compound & symmetry & case & functional & remark & result \\
\hline
O vacancy near the Al$_{2}$O$_{3}$/4H-SiC(0001) interface & - & 4.3 Å into the amorphous Al2O3 from interface 2, the C face, (000-1), of 4H-SiC against Al2O3, at a site bonded to 3 Al & hybrid DFT (HSE06) & one site in one model; a metastable level; not converged with the cell's size; a lower structure may be missing; this method missed its lab check; includes rebonding & mass-weighted displacement ΔQ between the charge states (+2/+1) 8.4 amu^½ Å \\
interstitial H near the Al$_{2}$O$_{3}$/GaN(0001) interface & - & 3.7 Å into the amorphous Al2O3 from interface 1, the Ga face, (0001), of GaN against Al2O3, bonded to 1 O at charge +1, bonded to 1 Al at charge -1 & hybrid DFT (HSE06) & one site in one model; one charge is only metastable; its depth differs with its charge; this method missed its lab check; includes rebonding & mass-weighted displacement ΔQ between the charge states (+1/0) 5.7 amu^½ Å \\
β-silicon nitride & P6$_{3}$/m & substitutional antimony on the nitrogen site, on the N site with 3 Si neighbours at a mean 1.74 Å, net spin 0 μB at charge 0 and 1 μB at charge -1 & DD-r²SCAN & it has rearranged away from the named sites; one charge is never the lowest (negative U) & mass-weighted displacement ΔQ between the charge states (0/-1) 2.44 amu^½ Å; largest displacement of an atom between the charge states (0/-1) 0.27 Å \\
beta-gallium oxide & - & missing gallium atom, on the Ga site with 4 O neighbours at a mean 1.84 Å, net spin 1 μB at charge -2 and 0 μB at charge -3, in a metastable form at charge -2 & DFT (r2SCAN) & one charge is never the lowest (negative U) & mass-weighted displacement ΔQ between the charge states (-2/-3) 1.99 amu^½ Å; largest displacement of an atom between the charge states (-2/-3) 0.13 Å \\